First-principles data

We ran DFT (r2SCAN) on a Pb-for-In substitution in ordered In$_{0.5}$Al$_{0.5}$N [No. 122] (1/8 substitution) and found that its cell parameter a is 4.734 Å, its c-axis lattice parameter is 9.219 Å, its doped-site bond distance d$_{avg}$, averaged over the 4 nearest neighbours is 2.284 Å and its relative change in volume per atom is 1.526 %.